First-principles data

## InAlPSb in P3m1
r²SCAN results
elastic constant C33: 131.1 GPa
elastic constant C44: 25.30 GPa
Poisson's ratio from the Hill-averaged bulk and shear moduli: 0.274
calculated Vickers hardness (empirical relation): 4.877 GPa
longitudinal wave velocity of the polycrystalline aggregate: 4.834 km/s
shear sound speed (polycrystalline): 2.696 km/s

## BaWAs3 in C2/m
PET-OMat-S (machine-learned potential) results
bulk modulus: 35 GPa